## FePtNi (P3m1), (0001)-plane biaxial strain: +1%
PET-OMat-S (machine-learned potential) results
V/N: 13.2 Å³/atom